Computed values

Compound & Symmetry & Case & Method & Result \\
\hline
PbS$_{2}$ (lead sulfide) & - & thin (010)-oriented layer, about 10 Å thick & N12-SX & calculated band gap 1.48 eV \\
tetragonal intermetallic TiNbMnRu & P4mm, no. 99 & - & LDA & density of states within about 0.2 eV of the Fermi level 0.328 states/eV per atom \\